{"formula": "Ni8Bi8SI", "sg": "P4", "case": "r2SCAN structure", "xc": "r²SCAN", "specific Sharvin conductance, (001) plane [×10¹⁵ S/m²]": 0.432, "specific Sharvin conductance, (100) plane [×10¹⁵ S/m²]": 0.138, "specific Sharvin conductance, (110) plane [×10¹⁵ S/m²]": 0.147, "specific Sharvin conductance, (101) plane [×10¹⁵ S/m²]": 0.402, "specific Sharvin conductance, (111) plane [×10¹⁵ S/m²]": 0.378}